* GeN in Pnnm: LDA (remark: doubtful) average high-frequency dielectric constant 6.779, static refractive index n(0) averaged over directions 2.604
* Ba3SrSSe3 in Pmmm: GGA-PBEsol average high-frequency dielectric constant 5.362, static refractive index n(0) averaged over directions 2.316
* KAl2BiO6 in No. 146, at 8 GPa: r2SCAN+D3(BJ) (remark: doubtful) average high-frequency dielectric constant 5.347, static refractive index n(0) averaged over directions 2.312
* CsBrF2 in No. 194: r²SCAN average high-frequency dielectric constant 2.123, static refractive index n(0) averaged over directions 1.457, double refraction (ne − no) 0.179
* YScO4 in Cm, +2% biaxial strain in the (010) plane, other dimensions held: r2SCAN+D3(BJ)-ATM average high-frequency dielectric constant 4.179, static refractive index n(0) averaged over directions 2.044
* ordered AlP0.6Sb0.4 in No. 160: r2SCAN+D3(BJ) (remark: doubtful) average high-frequency dielectric constant 8.557, static refractive index n(0) averaged over directions 2.925
* Ga3AlPAs3 in No. 25, (001) biaxial strain, ε = +1.5%: r²SCAN (remark: doubtful) average high-frequency dielectric constant 10.30, static refractive index n(0) averaged over directions 3.210
* Cs2KRbAu4Se4 in No. 44, [100] axis strained uniaxially by -1%: GGA-PBEsol average high-frequency dielectric constant 4.927, static refractive index n(0) averaged over directions 2.220
* CsKAgSb in P21/m: r²SCAN average high-frequency dielectric constant 6.306, static refractive index n(0) averaged over directions 2.511
* ordered Mg0.5Cd0.5O in No. 122: GGA-PBEsol (remark: doubtful) average high-frequency dielectric constant 4.419, static refractive index n(0) averaged over directions 2.102
* K2TiTeO6 in No. 225, lattice fixed to that of K2HfTeO6: GGA-PBEsol (remark: doubtful) average high-frequency dielectric constant 5.907, static refractive index n(0) averaged over directions 2.430
* Sc2Se3 in Fddd: r²SCAN (remark: doubtful) average high-frequency dielectric constant 8.378, static refractive index n(0) averaged over directions 2.894